At the r²SCAN level, Sc3Ir2Ga3 (P-62m) shows a mean Bader atomic volume of scandium of 10.5 Å^3, a mean Bader atomic volume of iridium of 24.7 Å^3 and a mean Bader atomic volume of gallium of 20.6 Å^3.

According to r²SCAN, Cr2NiRh6 (#69) has a mean Bader atomic volume of chromium of 9.6 Å^3, a mean Bader atomic volume of nickel of 11.0 Å^3 and a mean Bader atomic volume of rhodium of 14.8 Å^3.

At the r2SCAN+rVV10 level, laitakarite (Bi4Se3) shows a mean Bader atomic volume of bismuth of 30.0 Å^3 and a mean Bader atomic volume of selenium of 31.5 Å^3.

At the r2SCAN+U+rVV10 level, Ag2Mn3Br8 (#166) shows a mean Bader atomic volume of silver of 22.1 Å^3, a mean Bader atomic volume of manganese of 12.1 Å^3 and a mean Bader atomic volume of bromine of 33.2 Å^3.

According to r²SCAN, Sr2Cu3Al6 (#189) has a mean Bader atomic volume of strontium of 18.7 Å^3, a mean Bader atomic volume of copper of 26.1 Å^3 and a mean Bader atomic volume of aluminum of 17.1 Å^3.

At the r2SCAN+rVV10 level, ScPSe2S2 (#2) shows a mean Bader atomic volume of scandium of 10.8 Å^3, a mean Bader atomic volume of phosphorus of 12.4 Å^3, a mean Bader atomic volume of selenium of 32.1 Å^3 and a mean Bader atomic volume of sulfur of 27.3 Å^3.

At the r²SCAN level, Ti2Rh5Si (#55) shows a mean Bader atomic volume of titanium of 8.8 Å^3, a mean Bader atomic volume of rhodium of 16.2 Å^3 and a mean Bader atomic volume of silicon of 10.7 Å^3.

At the r²SCAN level, FeIr2 (#63) shows a mean Bader atomic volume of iron of 9.5 Å^3 and a mean Bader atomic volume of iridium of 15.6 Å^3.

At the r2SCAN+rVV10 level, La4GeSiSe2 (#74) shows a mean Bader atomic volume of lanthanum of 23.8 Å^3, a mean Bader atomic volume of germanium of 36.4 Å^3, a mean Bader atomic volume of silicon of 36.3 Å^3 and a mean Bader atomic volume of selenium of 34.8 Å^3.

According to r²SCAN, LaY2Co (#63) has a mean Bader atomic volume of lanthanum of 31.6 Å^3, a mean Bader atomic volume of yttrium of 25.1 Å^3 and a mean Bader atomic volume of cobalt of 29.3 Å^3.

At the r²SCAN level, CaY3Pd12 (P4/mmm) shows a mean Bader atomic volume of calcium of 11.5 Å^3, a mean Bader atomic volume of yttrium of 13.1 Å^3 and a mean Bader atomic volume of palladium of 18.6 Å^3.

At the r²SCAN level, lithium cesium tungstate (CsLiWO4) (#9) shows a mean Bader atomic volume of cesium of 37.0 Å^3, a mean Bader atomic volume of lithium of 3.0 Å^3, a mean Bader atomic volume of tungsten of 12.2 Å^3 and a mean Bader atomic volume of oxygen of 19.8 Å^3.

At the r²SCAN level, NbVMo (#74) shows a mean Bader atomic volume of niobium of 16.4 Å^3, a mean Bader atomic volume of vanadium of 12.5 Å^3 and a mean Bader atomic volume of molybdenum of 19.4 Å^3.

At the r²SCAN level, Sc11Pd4Zn9 (#65) shows a mean Bader atomic volume of scandium of 11.9 Å^3, a mean Bader atomic volume of palladium of 24.6 Å^3 and a mean Bader atomic volume of zinc of 23.2 Å^3.

At the r2SCAN+rVV10 level, C7H8N2S (#14) shows a mean Bader atomic volume of carbon of 9.8 Å^3, a mean Bader atomic volume of hydrogen of 5.8 Å^3, a mean Bader atomic volume of nitrogen of 14.9 Å^3 and a mean Bader atomic volume of sulfur of 23.8 Å^3.

At the r²SCAN level, NbV2Ir3 (#123) shows a mean Bader atomic volume of niobium of 12.9 Å^3, a mean Bader atomic volume of vanadium of 8.9 Å^3 and a mean Bader atomic volume of iridium of 18.6 Å^3.

According to r²SCAN, Sr6N3HCl2 (#164) has a mean Bader atomic volume of strontium of 19.4 Å^3, a mean Bader atomic volume of nitrogen of 22.3 Å^3, a mean Bader atomic volume of hydrogen of 17.6 Å^3 and a mean Bader atomic volume of chlorine of 31.3 Å^3.

According to r²SCAN, CaScAg6 (#12) has a mean Bader atomic volume of calcium of 12.8 Å^3, a mean Bader atomic volume of scandium of 11.5 Å^3 and a mean Bader atomic volume of silver of 21.5 Å^3.

According to r²SCAN, ScMgCo (#63) has a mean Bader atomic volume of scandium of 12.5 Å^3, a mean Bader atomic volume of magnesium of 19.8 Å^3 and a mean Bader atomic volume of cobalt of 24.3 Å^3.

At the r2SCAN+rVV10 level, SrYTe2 (#166) shows a mean Bader atomic volume of strontium of 20.1 Å^3, a mean Bader atomic volume of yttrium of 17.6 Å^3 and a mean Bader atomic volume of tellurium of 45.7 Å^3.

According to r²SCAN, Pt8Ga2Sb (#12) has a mean Bader atomic volume of platinum of 17.5 Å^3, a mean Bader atomic volume of gallium of 9.8 Å^3 and a mean Bader atomic volume of antimony of 15.7 Å^3.

At the r²SCAN level, LaCoGa (#62) shows a mean Bader atomic volume of lanthanum of 22.4 Å^3, a mean Bader atomic volume of cobalt of 17.4 Å^3 and a mean Bader atomic volume of gallium of 20.4 Å^3.

According to r²SCAN, Gd2CoGa8 (#123) has a mean Bader atomic volume of gadolinium of 16.9 Å^3, a mean Bader atomic volume of cobalt of 14.1 Å^3 and a mean Bader atomic volume of gallium of 18.7 Å^3.

At the r²SCAN level, LaPd4Au (#65) shows a mean Bader atomic volume of lanthanum of 21.3 Å^3, a mean Bader atomic volume of palladium of 17.8 Å^3 and a mean Bader atomic volume of gold of 20.9 Å^3.